* trigonal Mg2CaP2O8 (P-3, #147): PBEsol enthalpy of formation -2.76 eV/atom
* monoclinic CdMg2BeTe4 (Cm, #8): PBEsol conduction-band effective mass 0.15 m0
* rhombohedral In3Ga2P3Bi2 (R3m, #160): r²SCAN enthalpy of formation -0.15 eV/atom
* tetragonal ZnMg6O7 (I4/mmm, #139): SevenNet-0 (machine-learned potential) (remark: without LO-TO splitting) top zone-centre optical mode 571 cm^-1
* rhombohedral PbPdF6 (R-3, #148): HSE12s (remark: doubtful: it relaxed to a cell whose proportions differ from the given one's by over 8%) theoretical minimum vertical band gap 3.502 eV
* cubic Cd3GeN (Pm-3m, #221), at the lattice parameters of Mg3GeN: r2SCAN+SOC theoretical energy gap 0.00 eV
* tetragonal Zn2PBr (P-4m2, #115): PET-OMAD-S (machine-learned potential) second-order elastic constant C44 19.30 GPa, νH 0.314, longitudinal wave speed cL in a polycrystal 4.188 km/s, transverse elastic wave velocity in the polycrystal 2.181 km/s, θD from the mean sound velocity 256.5 K
* orthorhombic Y2OS2 (Cmc21, #36): MACE-MPA-0+D3(BJ) (machine-learned potential) polycrystalline shear modulus in the Voigt-Reuss-Hill approximation 44.72 GPa, Hill-averaged Young's modulus 115.4 GPa, νH 0.290, longitudinal wave speed cL in a polycrystal 5.823 km/s, transverse elastic wave velocity in the polycrystal 3.164 km/s, θD from the mean sound velocity 392.6 K
* orthorhombic Al3GaLa (Fmm2, #42): HSE06 theoretical energy gap 0.00 eV
* triclinic CdCuAgGeSeS3 (P1, #1): r2SCAN+rVV10 atomic volume 21.7 Å3/atom
* rhombohedral ScBiSbInO6 (R3, #146), external pressure of 4 GPa: DD-PBE0 theoretical energy gap 4.21 eV
* hexagonal Ir3BaB2 (P6/mmm, #191): PET-OMat-S (machine-learned potential) (remark: without LO-TO splitting) top zone-centre optical mode 599 cm^-1